{"formula": "monoclinic ZrO2", "sg": "P21/c", "case": "Ge on Zr's site next to Y on Zr's site, charge 0, spin 1/2, about C1 symmetry, nucleus: Zr with 7 O at 2.07 to 2.21 Å, 2.18 Å from the atom with the most spin", "xc": "PBEsol on HSE06 geometries", "remark": "a lower, rearranged state exists; the isotropic part lacks core polarization", "⁹¹Zr anisotropic hyperfine coupling constant b (A∥ = a + 2b) [MHz]": 0.26}
{"formula": "SiHCl₃(a) → SiHCl₂(a) + Cl(a) on Si-terminated NbSi₂(10-12) predosed to a coverage of 6.5 Br atoms/nm²", "case": "1.53 nm² cell", "xc": "harmonic transition-state theory on RPBE//rev-vdW-DF2", "remark": "the surface itself rearranges; the layer rearranges into a higher form than its reference, and a lower one may exist", "log10 of the backward rate constant in site⁻¹ s⁻¹ at 300 °C and unit coverages": -3.6, "log10 of the unblocked reaction probability per gas-surface encounter at 300 °C (no blocking by the layer)": -39.0}
{"formula": "monoclinic HfO2", "sg": "P21/c", "case": "Zr on Hf's site next to Zr on Hf's site, charge -1, spin 1/2, about C1 symmetry, nucleus: Zr with 7 O at 2.09 to 2.30 Å, part of the defect and with the most spin", "xc": "DFT-HSE06", "remark": "hardly checked against measurements for such a metal; much of the isotropic part may be the PAW potential's error; the isotropic part is numerically unsure by about 3 MHz; the orbital term is left out, and may be large; the isotropic part lacks core polarization", "isotropic ⁹¹Zr HFCC [MHz]": 61.3}
{"formula": "amorphous Ta2O5", "case": "reaction Ta-O + CH3OH → Ta-OCH3 + H-O of one molecule with one Ta-O bond, at one 1.97 Å bond picked for a low transition state and for a low product, with the attacked Ta bonded to 6 O, and the leaving O to 2 Ta at an angle of 171° to the bond", "xc": "transition-state theory on r²SCAN+rVV10", "remark": "not checked against measurements; a learned potential made the glass; other bonds change too; the search is unsure in glasses with a metal; the attacked bond doesn't fully break; no tunnelling or back reaction", "log10 of the reaction rate constant k in s⁻¹ at 400 °C, starting from the molecular precursor state beside the bond": 10.9, "log10 of the reaction rate per bond in s⁻¹ at 400 °C, in equilibrium with the gas at 1 bar": 2.6, "log10 of the reaction rate constant k in s⁻¹ at 900 °C, starting from the molecular precursor state beside the bond": 12.0, "log10 of the reaction rate per bond in s⁻¹ at 900 °C, in equilibrium with the gas at 1 bar": 3.0}
{"formula": "InF₃ (bulk)", "sg": "R-3c", "case": "etch reaction InF3(s) + iPrOH(g) → InF2(OiPr)(g) + HF(g)", "xc": "ωB97M-V//r²SCAN+rVV10", "remark": "only r2SCAN+rVV10 has a lab check's verdict", "overall ΔE per removed atom [eV]": 3.68}
{"formula": "single layer SnSiTe₂ of SnS type (upper: Si and Te, lower: Sn and Te)", "case": "relaxed from a polar start", "xc": "PBEsol with spin-orbit coupling", "remark": "not checked against measurements; another form is lower than the polar one", "valence-band maximum (VBM) referenced to the upper vacuum level, located 0.78 of the way along Γ→X [eV]": -4.163, "E_CBM at wave vector 0.84 × ΓY w.r.t. the vacuum above the top surface [eV]": -3.726}
{"formula": "wurtzite gallium mononitride", "case": "nearest-neighbor Nᵢ–Sn_Ga pair, in its lowest form at each charge", "xc": "DFT-HSE06", "remark": "the pair may not be bound; not checked against measurements", "transition level ε(+/0) measured from the VBM [eV]": 1.84, "pressure coefficient of the (+1/0) charge transition level with respect to the valence band edge [meV/GPa]": -18, "pressure coefficient of EC − ε(+1/0) [meV/GPa]": 56}
{"formula": "amorphous indium gallium zinc oxide with an atomic ratio of In:Ga:Zn = 3:2:1", "case": "O atom (bonded to 1 In and 2 Ga; 3.54 Å from the defect) at interstitial H (charge +1; as a hydroxyl; nearest metals Ga at 2.4 Å, In at 2.6 Å, Ga at 2.7 Å, Ga at 3.1 Å and Ga at 3.2 Å)", "xc": "HSE06 on r²SCAN geometries", "remark": "such values missed their lab check; a learned potential made the glass; includes a lasting rearrangement of the glass", "¹⁷O C_Q [MHz]": 5.68}
{"formula": "layer of atomic F on the Si-terminated hexagonal MoSi2(10-11) surface", "case": "9.8 F atoms/nm²", "xc": "r²SCAN+rVV10 on rescaled rev-vdW-DF2 geometries", "remark": "the same calculation in rev-vdW-DF2 missed its lab check on pure metals; metastable, as a structure with a displaced host atom lies lower", "layer adsorption energy per F atom, referenced to HF(g) minus ½ H₂(g), exothermic negative [eV]": -1.35}
{"formula": "a shorted capacitor of polar (Pca21) Hf0.5Zr0.5O2 (111) between Ir(111) electrodes", "case": "6 cation planes thick, ordered alloy, fcc Ir strained to fit the film, abrupt single-domain model, polarization counted from cubic fluorite, with 1/2 F added for each outermost cation at its top interface, polarized toward the top interface", "xc": "r²SCAN+rVV10", "remark": "not checked against measurements; includes any change in the interface's reconstruction", "energy change from the stoichiometric interface (relative to F2 at 0 K, uncorrected) [eV per F added]": -3.47}
{"formula": "thermal ALD of Rh on the Rh(100) surface from alternating pulses of [RhCl(PF₃)₂]2 and SiH₄", "case": "doses: 10 Pa for 2 s then 100 Pa for 10 s, with 5 s purges", "xc": "a mean-field microkinetic model on optB88-vdW//rev-vdW-DF2 (worse than guessing on published processes)", "remark": "this model missed its lab check; some by-products' volatility is assumed; unlimited, CVD-like growth from an endless supply of gas, with solid RhSi favoured; growth counts as unlimited only by its amount, and may be saturated", "net Rh atom uptake per ALD cycle at 100 °C [atoms/nm²]": 32}
{"formula": "amorphous ternary oxide containing indium and zinc in a mole ratio of 1 to 5", "case": "O atom (bonded to 3 Zn; to 4 Zn without the defect; 2.07 Å from the defect) at interstitial H (charge -1; as a hydroxyl; nearest metals Zn at 2.4 Å, Zn at 2.4 Å, Zn at 2.5 Å, Zn at 2.6 Å and Zn at 2.6 Å)", "xc": "DFT-r2SCAN", "remark": "not checked against measurements; a learned potential made the glass; it may ionize in a larger cell; metals trap two of the electrons, and in HSE06 such forms are almost never as stable as charge +1; includes a lasting rearrangement of the glass; without the cell's charged background, about 0.2 eV higher per unit of positive charge; with the core hole its sign may differ", "O 1s binding energy shift in the initial-state approximation, relative to the O mean in the pristine film [eV]": -0.51, "initial-state chemical shift of the O 1s XPS binding energy from the same atom's defect-free value [eV]": 0.11}